Calculated properties

* ZrFe3Co2 (Imm2): r2SCAN average nearest-neighbor distance around Fe (CN = 6) 2.542 Å